DFT results

SrGe3 (I4/mmm); DFT (r2SCAN); theoretical density 5.57 g/cm^3; formation energy with respect to competing phases 144 meV/atom; E_coh 3.64 eV per atom; electronic density of states at the Fermi level N(EF) 0.38 per eV per atom
RbBSe3 (P21/c); r2SCAN+rVV10; K0 19 GPa
ordered Cs0.6K0.4Au (R-3m); DFT (r2SCAN); calculated bandgap 0.8 eV
Mn2Ni6H (Fm-3m); DFT (r2SCAN); V/N 10 A^3/atom
gallium tantalate (GaTaO4) (P2_1); HSEsol; formation energy from the elements -2.6 eV per atom
Ni4O3F2 (P-3m1); DFT (PBE); V/N 11 A^3/atom
AlTi3CN3 (Pm-3m); DFT (r2SCAN); modulus of rigidity 213 GPa; Young's modulus 510 GPa
K2Mo3As3 (P-6m2); DFT (PBE); V/N 25 A^3/atom
C2H9N5Cl2 (P21/c); r2SCAN+rVV10; theoretical density 1.68 g/cm^3; formation energy with respect to competing phases 47 meV/atom; E_coh 3.96 eV per atom
K3VO4 (P213); DFT (r2SCAN); formation energy from the elements -2.4 eV per atom
RbNiO2 (Cmcm); DFT (r2SCAN); formation energy from the elements -1.3 eV per atom
Rb2ThUO6 (Fm-3m); DFT (r2SCAN); V/N 17 A^3/atom
FeCoPt (P-3m1); DFT (r2SCAN); maximum local magnetic moment 3.18 Bohr magnetons; magnetic polarization J 1.60 T; spin polarization ratio at the Fermi energy (absolute value) 61 %; ferromagnetic stabilization energy relative to the lowest competing magnetic order 92 meV per magnetic atom
Pt3BrCl5 (P1); r2SCAN+rVV10; theoretical density 6.70 g/cm^3; E_coh 3.44 eV per atom
GeH4 (I4/mmm); r2SCAN+rVV10; formation energy from the elements 0.4 eV per atom
YCuTe2 (P2/m); DFT (r2SCAN); theoretical density 6.03 g/cm^3; formation energy with respect to competing phases 25 meV/atom; E_coh 4.20 eV per atom